Simulation summary

Formula, Space group, Method, Result
KCdFeCl5, C2/c, r²SCAN+U+rVV10, net spin moment 0.00 Bohr magnetons per atom
Hf3RhGe3, C2/m, r²SCAN, ρλ along the worst axis 33.8 ×10⁻¹⁶ Ω m²
Na3BiO(OH)4·2H2O, #2, r²SCAN+rVV10, number of 1s electrons per hydrogen atom in filled states 0.3; occupied H 1s band center relative to the valence band maximum -6.30 eV
Ba3SrCo4O12, #6, r²SCAN+U shifted to the HSE06 gap, energy at which direct absorption first reaches 1 per micrometre 3.03 eV; calculated energy difference ΔE (absorption onset minus band gap) 0.21 eV; energy at which direct absorption first reaches 10 per micrometre 3.21 eV; direct-transition absorption coefficient α(589 nm) 0.00 per μm; ideal PCE at 0.5 μm absorber thickness (direct transitions only) 4.1 %